transition-state theory on optB88-vdW//r²SCAN+rVV10 predicts that the reaction O-H* + MoCl5 → O-MoCl4* + HCl at a full inhibitor layer of tris(dimethylamino)(methyl)silane (bound by SiMe(NMe2)3 + H* → SiC5H15N2* + C2H7N; 1.4 per nm²), less one molecule per cell, on a-SiO₂ with a surface OH coverage of 4.1 per nm² (1.45 nm² supercell, gas pressure 10 Pa) (remark: not checked against measurements; one patch of a glass that a learned potential made; the slab has a lower form; with estimated vibrations) has a log10 of the net rate per site in s⁻¹ at 250 °C, ignoring competing reactions of 4.1, a log10 of the net rate per site in s⁻¹ at 400 °C, ignoring competing reactions of 3.8 and a log10 of the net rate per site in s⁻¹ at 550 °C, ignoring competing reactions of 3.1.